Computed values

1. tetragonal La8Pb5Ge [I-4, No. 82], partner: Mg(0001), face: (1 1 0): r²SCAN r2SCAN work of adhesion to Mg(0001) 1.16 J m-2, ratio of work of adhesion to work of cohesion for the interface with Mg(0001) (DFT-r2SCAN) 0.948
2. Ca6In2O [Fm-3m]: r²SCAN r2SCAN work of adhesion to Mg(0001) 1.19 J m-2, r2SCAN interface energy with Mg(0001) 0.14 J m-2, ratio of work of adhesion to work of cohesion for the interface with Mg(0001) (DFT-r2SCAN) 0.972
3. orthorhombic EuAu4Si2 [Cmmm, No. 65]: r²SCAN r2SCAN work of adhesion to Mg(0001) 1.38 J m-2
4. Mg3Co2Ga7 [C2/c]: r²SCAN r2SCAN work of adhesion to Mg(0001) 1.44 J m-2
5. Zr3IrN [Cmcm]: r²SCAN r2SCAN work of adhesion to Mg(0001) 2.14 J m-2, ratio of work of adhesion to work of cohesion for the interface with Mg(0001) (DFT-r2SCAN) 1.751
6. cubic Li2MgGa [F-43m, No. 216], partner: Mg(0001), face: (1 1 0): r²SCAN r2SCAN work of adhesion to Mg(0001) 1.29 J m-2
7. DyCu2Al5 [Immm]: r²SCAN r2SCAN work of adhesion to Mg(0001) 1.28 J m-2, r2SCAN interface energy with Mg(0001) 0.37 J m-2, ratio of work of adhesion to work of cohesion for the interface with Mg(0001) (DFT-r2SCAN) 1.046
8. tetragonal Ti2NbAl5 [I4/mmm, No. 139]: r²SCAN r2SCAN work of adhesion to Mg(0001) 1.72 J m-2, r2SCAN interface energy with Mg(0001) 0.50 J m-2, ratio of work of adhesion to work of cohesion for the interface with Mg(0001) (DFT-r2SCAN) 1.405
9. orthorhombic MgCuGa [Amm2, No. 38]: r²SCAN r2SCAN work of adhesion to Mg(0001) 1.46 J m-2
10. orthorhombic Y5Al2Bi2 [Cmce, No. 64]: r²SCAN r2SCAN work of adhesion to Mg(0001) 0.70 J m-2, r2SCAN interface energy with Mg(0001) 0.54 J m-2, ratio of work of adhesion to work of cohesion for the interface with Mg(0001) (DFT-r2SCAN) 0.572
11. Y2Zn2Te [R-3m], partner: Mg(0001): r²SCAN r2SCAN work of adhesion to Mg(0001) 1.30 J m-2, ratio of work of adhesion to work of cohesion for the interface with Mg(0001) (DFT-r2SCAN) 1.067
12. hexagonal Hf2Se [P6_3/mmc, No. 194]: r²SCAN r2SCAN work of adhesion to Mg(0001) 0.72 J m-2, r2SCAN interface energy with Mg(0001) 1.15 J m-2, ratio of work of adhesion to work of cohesion for the interface with Mg(0001) (DFT-r2SCAN) 0.591
13. HfNi2Al5 [I4/mmm]: r²SCAN r2SCAN work of adhesion to Mg(0001) 1.75 J m-2, r2SCAN interface energy with Mg(0001) 0.61 J m-2, ratio of work of adhesion to work of cohesion for the interface with Mg(0001) (DFT-r2SCAN) 1.429
14. tetragonal MgZrGa2 [P4/mmm, No. 123]: r²SCAN r2SCAN work of adhesion to Mg(0001) 1.51 J m-2, r2SCAN interface energy with Mg(0001) 0.33 J m-2, ratio of work of adhesion to work of cohesion for the interface with Mg(0001) (DFT-r2SCAN) 1.238
15. monoclinic MgNiSi2 [P2_1/m, No. 11]: r²SCAN r2SCAN work of adhesion to Mg(0001) 1.42 J m-2, r2SCAN interface energy with Mg(0001) 0.33 J m-2, ratio of work of adhesion to work of cohesion for the interface with Mg(0001) (DFT-r2SCAN) 1.159